DFT results

| crystal | symmetry | system | method | remark | result |
|---|---|---|---|---|---|
| diamond-cubic Ge | Fd-3m | boron–oxygen defect pair (B_Ge–Oᵢ), at the measured lattice, charge -1, atom: B with 1 O at 1.37 Å and 3 Ge at 2.15 to 2.17 Å, part of the defect | r2SCAN ΔSCF | such values missed their lab check, which had only other elements; one k-point can split like atoms by about 0.3 eV | core-level B 1s binding-energy shift (relative to B on Ge's site at charge -1) 0.61 eV; initial-state part of the B 1s shift (relative to B on Ge's site at charge -1) 0.12 eV; final-state (screening) part of the B 1s shift (relative to B on Ge's site at charge -1) 0.49 eV |
| monoclinic HfO₂ | P2₁/c | boron atom occupying a hafnium lattice site (B_Hf), charge 0, spin 1/2, about C1 symmetry, nucleus: Hf with 7 O at 2.03 to 2.25 Å, 4.22 Å from the atom with the most spin | r2SCAN on HSE06 geometries | the isotropic part lacks core polarization | isotropic ¹⁷⁷Hf hyperfine coupling a 29.2 MHz; axial ¹⁷⁷Hf hyperfine coupling b (A∥ = a + 2b) 5.20 MHz |
| low-density amorphous InGaZnO₄ (5.24 g/cm³) | - | O atom (bonded to 1 Ga and 3 Zn; 3.22 Å from the defect) at an O vacancy (charge +2; the missing O was bonded to 1 Ga and 3 Zn; nearest metals Zn at 1.8 Å, Ga at 2.0 Å, Zn at 2.8 Å, Zn at 2.8 Å and In at 3.5 Å) | r2SCAN | such values missed their lab check; a learned potential made the glass; includes a lasting rearrangement of the glass | quadrupole coupling C_Q of ¹⁷O 2.38 MHz; field-gradient asymmetry η 0.47 |
| complex formation equilibrium [In(H₂O)₆]³⁺ + C₄H₅NO₄²⁻ ⇄ [In(C₄H₅NO₄)(H₂O)₄]⁺ + 2 H₂O in aqueous medium | - | ligand, in any protonation state: iminodiacetate | LC-ωPBE-D3(BJ)/SMD//B3LYP-D4 with no outer waters | the same calculation in ωB97M-V/SMD missed its lab check; the method's mean absolute error on like measurements is 8.8 log units | log10 of the binding constant at 25 °C 28.8 |
| Ru(0001) with a terrace F coverage of 1.0 nm⁻² | - | etch step *RuOF + *F → RuOF2(g) (the Ru is an adatom, and takes F from the terrace), 1.01 nm² supercell | RPBE//r2SCAN+rVV10 | not checked against measurements; the open-shell product is less sure | desorption energy of the gaseous product 2.97 eV |
| gas-phase dissociative ionization e⁻ + ZnMe(NMe2) → ZnMe + NMe2⁺ + 2 e⁻ | - | - | r2SCAN-D4//ωB97X-D3(BJ) | not checked against measurements; a ground state's spin is unsure; the ion is taken intact, though it has a lower isomer | thermochemical threshold energy at 0 K 11.36 eV |
| low quartz (SiO₂) | - | boron–nitrogen defect pair (B_Si–N_O), charge +1, spin 1/2, about C1 symmetry, nucleus: O with 1 N at 1.33 Å and 1 Si at 1.75 Å, 1.33 Å from the atom with the most spin | HSE06 | - | isotropic ¹⁷O hyperfine coupling a -37.1 MHz; axial ¹⁷O hyperfine coupling b (A∥ = a + 2b) -48.8 MHz; quadrupole coupling eQVzz/h of ¹⁷O -12.9 MHz; field-gradient asymmetry η 0.52; net spin on the atom (in its Voronoi cell) 0.263 electrons; net s spin on the atom (in its PAW sphere) 0.006 electrons |
| gas-phase electron-impact dissociative ionization e + CH₂FO → CH₂F⁺ + O + 2e | - | parent molecule: fluoromethoxy radical | PBE0-D3(BJ)//ωB97X-D3(BJ) | not checked against measurements | thermochemical threshold energy at 0 K 13.57 eV |
| R3c-LiTaO₃, 180° wall on (10-10) | - | X-oriented 180° domain wall, biaxially strained by +2% transverse to the polar axis | HSE06 on r2SCAN+rVV10 geometries | not checked against measurements | calculated band gap (of a single domain, on the supercell's k-mesh) 5.33 eV; calculated band gap (with the walls, on the supercell's k-mesh) 4.92 eV; valence band edge relative to a single domain's 0.06 eV; conduction band edge relative to a single domain's -0.35 eV |
| gas-phase reaction SiH3N(C(CH3)(NCH(CH3)2))(CH(CH3)2) → CH3CH(CH3)NC(CH3)NC(CH3)CH3 + SiH4 | - | - | ωB97M-V//PBE0-D3(BJ) | this method missed its lab check on main-group barriers | activation enthalpy at 298 K (one step) 233.8 kJ/mol |
| intermetallic CuAl₂ | I4/mcm | V_Cu–Br complex, Br coordination: 6 Al + 2 Cu, one Al relocated (Al site → Cu site) | r2SCAN | - | shortest Br-Al distance 2.53 Å; shortest Br-Cu distance 2.76 Å; distance of Br from the nearest ideal Al site (a vacated one) 1.13 Å |
| c-Si | - | tellurium–vacancy defect pair (Te_Si–V_Si), N↑ − N↓ equivalent to 2 μB at q = 0 and 1 μB at q = -1 | HISS | the spin is unsure; such values missed their lab check | vertical photoionization energy (electron release from charge -1) 0.35 eV; vertical emission energy if radiative (hole capture at charge -1) 1.07 eV |
| intermetallic Mo₃Al | Pm-3n | freestanding 0.43 nm thick membrane with (100) surface orientation, made, 3-layer slab, Al/Mo-terminated on both sides, transport along the lower-conductivity in-plane <100> direction at 300 K | r2SCAN | not checked against measurements; magnetic here, unlike the bulk, perhaps spuriously; functionals differ widely on its moments | ballistic conductance per width (Fermi level shifted by -0.2 eV) 4.98 G₀/nm; ballistic conductance per width (Fermi level shifted by -0.1 eV) 4.90 G₀/nm; ballistic conductance per width (Fermi level shifted by +0.1 eV) 4.00 G₀/nm; ballistic conductance per width (Fermi level shifted by +0.2 eV) 3.96 G₀/nm |
| gold adatom on free-standing single-layer 1T-SnSe₂ | - | - | dielectric-dependent range-separated hybrid r2SCAN | such values missed their lab check | transition level above valence band (+1/0) 1.48 eV; transition level below conduction band (+1/0) 0.88 eV; transition level relative to the vacuum level (+1/0) -5.57 eV |
| aqueous [Pd(OH)2(H2O)2] | - | square planar, singlet | B3LYP-D4/C-PCM with no outer waters | - | highest harmonic wavenumber 3798 cm-1 |
| amorphous 1:2:1 indium-gallium-zinc oxide | - | Zn atom (bonded to 4 O at 1.92 to 2.17 Å), quenched structure 3, no defects | LAK on r2SCAN geometries | such values missed their lab check; a learned potential made the glass | quadrupole coupling C_Q of ⁶⁷Zn 28.4 MHz |
| gaseous Ge(OEt)3⁺ | - | singlet, cation of: triethoxogermanium | ωB97X-D3(BJ) | - | zero-point energy 5.822 eV |
| amorphous In-Zn oxide (In:Zn = 1:1) | - | O atom (bonded to 4 In; 3.84 Å from the defect) at an O vacancy holding one H (charge +1; as H on metal; the missing O was bonded to 4 In; nearest metals In at 2.1 Å, In at 2.2 Å, In at 2.8 Å, Zn at 3.2 Å and In at 3.2 Å) | r2SCAN | such values missed their lab check; a learned potential made the glass; includes a lasting rearrangement of the glass | quadrupole coupling C_Q of ¹⁷O 2.74 MHz; field-gradient asymmetry η 0.17 |
| the gas-phase oxidative addition RhH(CO)3 + SiH2Cl2 → RhH2(SiHCl2)(CO)3 | - | - | ωB97X-D3(BJ) | - | Si-H distance (broken bond, in the product) 2.39 Å; Si-H Mayer bond order (broken bond, in the product) 0.11; Rh-Si distance (new bond in the product) 2.32 Å; Rh-Si Mayer bond order (new bond in the product) 0.87; Rh-H distance (new bond in the product) 1.58 Å; Rh-H Mayer bond order (new bond in the product) 0.79 |
| Si–O bond-breaking reaction of water with SiF₃-OSiH₃ (a cluster mimicking SiO₂) promoted by H₂PO₄⁻(aq) | - | 3 additional explicit water molecules, 1 M etchant, associative mechanism | r2SCAN-D4/SMD//B3LYP-D4 | this method missed its lab check | Gibbs energy barrier at 25 °C (largest rise from the reactants or any minimum reached first, even off the path) 48.1 kJ/mol; log10 of the Eyring rate per bond in s⁻¹ (25 °C, 1 mol/L of etchant) 4.4 |
| amorphous 1:3:2 indium-gallium-zinc oxide | - | Ga atom (bonded to 5 O; 2.60 Å from the defect) at interstitial H (charge +1; as a hydroxyl; nearest metals Ga at 2.5 Å, Ga at 2.6 Å, In at 2.9 Å, In at 3.3 Å and Zn at 3.5 Å) | r2SCAN | such values missed their lab check; a learned potential made the glass | quadrupole coupling C_Q of ⁷¹Ga 16.5 MHz; field-gradient asymmetry η 0.73 |
| single Pd atom on freestanding 1H-MoS₂ monolayer with two adjacent S vacancies in the top S layer | - | adatom site after deposition from below | r2SCAN+rVV10 | - | Bader charge of Pd 0.24 e; Hirshfeld moment of Pd 0.00 μB; net spin moment 0 μB; shortest Pd-S distance 2.31 Å; shortest Pd-Mo distance 2.77 Å |
| β-Si₃N₄ (0001) with surface densities of 6.0 nm⁻² for NH₂ and 6.0 nm⁻² for NH | - | C atom (in C2H6ClSi; bonded to 3 H and Si; one of 2 alike) of the adsorbed product of the step N-H* + SiMe3Cl → N-SiMe2Cl* + CH4, adsorbed at a surface density of 0.67 × 10¹⁴ per cm² | r2SCAN ΔSCF on r2SCAN+rVV10 geometries | not checked against measurements; the product may have lower forms | core-level C 1s binding-energy shift (relative to C bonded to 3 H and Si in gaseous SiMe3Cl) -1.63 eV; initial-state part of the C 1s shift (relative to C bonded to 3 H and Si in gaseous SiMe3Cl) -0.63 eV; final-state (screening) part of the C 1s shift (relative to C bonded to 3 H and Si in gaseous SiMe3Cl) -1.00 eV |
| formation of Al(CH₃O)* and C₂H₅* from Al(C₂H₅)(CH₃O)* on Al₃Ta(110) | - | - | non-spin-polarized r2SCAN+rVV10//rev-vdW-DF2 | the same calculation in rev-vdW-DF2 missed its lab check; these minima needn't be the lowest | forward barrier from the local minimum just before the transition state 1.042 eV; reverse barrier from the local minimum just after the transition state 0.122 eV |
| intermetallic Al₄Ca | I4/mmm | - | LAK | not checked against measurements | Fermi surface area summed over both spins 15.5 Å⁻²; mean Fermi velocity 8.55 ×10⁵ m/s; density of states at the Fermi level 0.269 states/(eV atom) |
| short-circuited metal-insulator-metal stack of hexagonal wurtzite AlN(0001) with SrO-terminated SrVO₃(001) on both sides | - | 8 cation planes thick, cubic perovskite SrVO3 strained to fit the film, single domain, at the interface that the polarization points away from | r2SCAN+rVV10 | not checked against measurements; an electrode reconstructed; an interface reacted | distance from the film's outermost cations to the electrode's first plane 2.70 Å; buckling of the electrode's first plane 2.88 Å; Bader charge of the nearer half of the electrode 2.30 e/nm²; mean Bader charge of the film's outermost N -2.19 e; greatest height of the film's N beyond its outermost cations 3.07 Å |
| amorphous Si2N2O with 1.7 NH2, 3.4 OH and 3.4 NH per nm² | - | B2H6 adsorbed, 1.18 nm² cell | rev-vdW-DF2//r2SCAN+rVV10 | not checked against measurements; one patch of a glass that a learned potential made; the slab has a lower form | molecular adsorption energy (negative if bound) -0.35 eV |
| 3C-SiC | F-43m | hydrogen interstitial defect (Hᵢ), 3C polytype, charge 0, spin 1/2, about Cs symmetry, nucleus: H with 1 C at 1.08 Å and 1 Si at 1.66 Å, part of the defect, 1.66 Å from the atom with the most spin | DD-PBE0 on HSE06 geometries | this charge is never the stable one; the cell is far too small for this state | isotropic ¹H hyperfine coupling a -4.68 MHz; axial ¹H hyperfine coupling b (A∥ = a + 2b) 3.98 MHz; net spin on the atom (in its Voronoi cell) 0.016 electrons |
| unsupported (100) nanosheet comprising 6 cationic layers of orthorhombic Pca21-ZrO₂ | - | polar along c, each face carrying 1 NH₃ per 26 Å² surface cell | PBEsol on r2SCAN+rVV10 geometries | not checked against measurements | surface energy (mean of both faces, relative to the crystal and free NH3 at 0 K) 0.73 J/m2; energy relative to the bulk monoclinic (P21/c) phase and free NH3 at 0 K 247.4 meV per cation; energy of the crystal that it was cut from relative to the bulk monoclinic (P21/c) phase 52.3 meV per cation; energy change from the bare film (per NH3 taken up, negative if favorable) -1.170 eV |
| perovskite superlattice with SrTiO₃ and BaZrO₃ layered parallel to the (110) plane | - | alternating 3 and 1 cation planes, zero stress | r2SCAN+rVV10 | not checked against measurements | energy relative to 0.75 perovskite SrTiO3 + 0.25 perovskite BaZrO3 133.7 meV per formula unit |
| gas-phase dissociative ionization e⁻ + In(OiPr)3 → In(OiPr)2 + OiPr⁺ (rearranged) + 2 e⁻ | - | - | B2GP-PLYP-D3(BJ)//ωB97X-D3(BJ) | not checked against measurements | thermochemical threshold energy at 0 K 8.75 eV |
| gas-phase electron-impact dissociative ionization e + AlClBr → AlBr⁺ + Cl + 2e | - | - | B2GP-PLYP-D3(BJ)//ωB97X-D3(BJ) | not checked against measurements | thermochemical threshold energy at 0 K 11.96 eV |